Within HISS, a Pt–S defect pair (Pt_Si–S_Si) in silicon (N↑ − N↓ equivalent to 0 μB at q = +2 and 1 μB at q = +1) (remark: such values missed their lab check) is found to have a FWHM at 0 K of the luminescence from electron capture by a centre of charge +2 of 0.13 eV and a free-to-bound emission linewidth at 0 K (hole capture in charge state +1) of 0.13 eV.